DFT results

compound & case & functional & remark & result \\
\hline
gas-phase reaction SiPh(OMe)3 + H2O → SiPh(OH)(OMe)2 + MeOH & - & PBE0-D3(BJ) & not checked against measurements; the barrier from the reactants' complex may be much higher & H_TS − ΣH(separated reactants) at 298 K, one step 87.7 kJ mol⁻¹; single-step activation entropy from isolated reactants at T = 298 K, p = 1 bar -178 J/(mol K) \\
vapor-phase oxidative addition (OA) step RhCl(PF3) + CH4 → RhH(CH3)Cl(PF3) & - & ωB97M-V//ωB97X-D3(BJ) & this method missed its lab check on activation energies & activation enthalpy ΔH‡ at 298 K for the triplet pathway from isolated reactants 104.4 kJ mol⁻¹ \\
gas-phase reaction Si(CH3)3(N(CH3)2) + SiH3NHSiH3 → Si(CH3)3(N(SiH3)2) + HN(CH3)2 & second reactant: a molecular model of an imide bridge; surface modeled: silicon nitride & ωB97M-V//ωB97X-D3(BJ) & not checked against measurements & enthalpic barrier at 298 K from infinitely separated reactants along the singlet reaction path 99.0 kJ mol⁻¹ \\
vapor-phase oxidative addition (OA) step Rh(CH2CHCH2)(CO)2 + NH3 → RhH(CH2CHCH2)(NH2)(CO)2 & - & r2SCAN-D4//ωB97X-D3(BJ) & the same calculation in ωB97M-V missed its lab check on activation energies & enthalpic barrier at 298 K from infinitely separated reactants along the singlet reaction path 145.4 kJ mol⁻¹ \\
gas-phase protolysis Ir(MeCp)(chd) + CH3OH → Ir(CH3O)(chd) + MeCpH & MeCpH: 1-methylcyclopentadiene, chd: 1,3-cyclohexadiene & ωB97M-V//ωB97X-D3(BJ) & this method missed its lab check on activation energies; the saddle lies below the separated products & enthalpic barrier at 298 K from infinitely separated reactants along the singlet reaction path 146.6 kJ mol⁻¹ \\
the gas-phase insertion GeCl4 + SiF2 → GeCl3SiClF2 & - & CCSD(T)//ωB97X-D3(BJ) & the same calculation in ωB97M-V missed its lab check on activation energies; its basis overbinds saddles with such heavy atoms, so the barrier is probably too low & enthalpic barrier at 298 K from infinitely separated reactants along the singlet reaction path 58.8 kJ mol⁻¹ \\
gas-phase reaction Zn(iPr)2 + HF → Zn(iPr)F + C3H8 & - & CCSD(T)//PBE0-D3(BJ) & not checked against measurements; the barrier from the reactants' complex may be much higher & H_TS − ΣH(separated reactants) at 298 K, one step 35.4 kJ mol⁻¹ \\
homogeneous gas-phase silylation step Ni(CH2CHCH2)2 + SiH4 → Ni(CH2CHCH2)(SiH3) + CH3CHCH2 & - & CCSD(T)//ωB97X-D3(BJ) & not checked against measurements; the saddle lies below the separated products; a large T1 diagnostic; its basis overbinds saddles with such heavy atoms, so the barrier is probably too low & enthalpic barrier at 298 K from infinitely separated reactants along the singlet reaction path 54.4 kJ mol⁻¹ \\